Computed values

Task: estimate the HSE06 with spin–orbit coupling result for the junction between MgSe and GaSb, coherently strained to (110)-oriented InAs$_{0.75}$P$_{0.25}$.
Answer: valence band lineup (first layer measured from the second layer) -2.63 eV, calculated band gap E$_g$ of the first layer 3.34 eV and calculated band gap E$_g$ of the second layer 0.675 eV

Q: What does r²SCAN with HSE06 band edges give for the Al$_3$Be/HfO$_2$ interface (remark: a learned potential made the glass; doubtful)?
A: The Schottky barrier to the valence band is 4.48 eV.

Q: What does r²SCAN+rVV10 with HSE06 band edges give for NbFeSb(110) [F$\bar{4}$3m]/CuInSe$_2$(101) [I$\bar{4}$2d], coincidence cell 2?
A: The valence band lineup (film measured from the substrate) is 0.0345 eV and the conduction band lineup (film measured from the substrate) is 0.549 eV.

Task: estimate the r²SCAN+rVV10 result for Au(111) [Fm$\bar{3}$m] deposited on InSe(0001) [R3m] (remark: this method failed a lab check: work of separation).
Answer: work of separation 0.562 J/m^2